DFT results

Calculations on In₅AlP₄As₂ [#156] with GW (G0W0 from HSE06) yield a calculated VBM–CBM gap of 1.41 eV.

Calculations on CdZn₄Se₄Te [#160] with r²SCAN yield a calculated VBM–CBM gap of 0.24 eV.

Calculations on Sn2C [Fm-3m] with TASK yield a calculated VBM–CBM gap of 0.00 eV.

With MS2, we obtain for TaHf₂AlB₈ [#191] (in the TaNb₂AlB₈ lattice) a calculated VBM–CBM gap of 0.00 eV.

Calculations on RbK₃O₂ [#115] with B1WC yield a calculated VBM–CBM gap of 2.90 eV.

Calculations on NaScPb2O6 [R3] with LDA yield a calculated VBM–CBM gap of 1.02 eV.

Calculations on Cs₃KRb₂Au₃Br₃ [#8] with LDA yield a calculated VBM–CBM gap of 2.71 eV.

Calculations on Ga8TeSe7 [P3m1] (+1.5% uniaxial strain along [11-20]) with B3LYP+SOC yield a calculated VBM–CBM gap of 1.37 eV.

With PBEsol+U, we obtain for BeZn₂CdS₄ [#111] a calculated VBM–CBM gap of 2.21 eV.

Calculations on TiZn₂ [#164] with HSE06 yield a calculated VBM–CBM gap of 0.00 eV.

With HSE06, we obtain for Ba₂ScO₃Cl [#129] a calculated VBM–CBM gap of 4.97 eV.

Calculations on Na2CuSbS4 [I-42m] with r²SCAN yield a calculated VBM–CBM gap of 0.93 eV.

With HSE12, we obtain for HfTaSi [#69] a calculated VBM–CBM gap of 0.00 eV.

With HSE06, we obtain for IrNi₂InB [#123] a calculated VBM–CBM gap of 0.00 eV.

With PBEsol+D3(BJ), we obtain for Zn₂GeO₄ [#65] a calculated VBM–CBM gap of 1.09 eV. Measurements on Zn2GeO4 (willemite, R-3) find a band gap of 4.6 eV.

With HISS, we obtain for Sc₂Rh₆B [#225] (in the Ti₂Rh₆B lattice) a calculated VBM–CBM gap of 0.00 eV.

Calculations on LaLuS2 [R3m] with GGA-PBEsol yield a calculated VBM–CBM gap of 0.00 eV.

With HSE06, we obtain for Mo5RuAgAl [Pmm2] a calculated VBM–CBM gap of 0.00 eV.

With GW (G0W0 from HSE06), we obtain for CdAlAsSe [#160] a calculated VBM–CBM gap of 2.35 eV.

Calculations on Zr₄BN₃ [#221] with r²SCAN yield a calculated VBM–CBM gap of 0.00 eV.

Calculations on Cu₅Sn [#5] with HSE06 yield a calculated VBM–CBM gap of 0.00 eV. As measured, Cu5Sn (phase not stated) has a band gap of 0 eV (metallic, no gap).

Calculations on CsLiI₂ [#129] (+3% strain along the [001] axis, no transverse cell relaxation) with GW (G0W0 from r2SCAN) yield a calculated VBM–CBM gap of 5.52 eV.

Calculations on MgTeO4 [I-4] with HISS yield a calculated VBM–CBM gap of 6.26 eV.

Calculations on HfO₂ [#29] with HSE06 yield a calculated VBM–CBM gap of 6.01 eV. Measurements on HfO2 (phase not stated) find a band gap of 5.8 eV.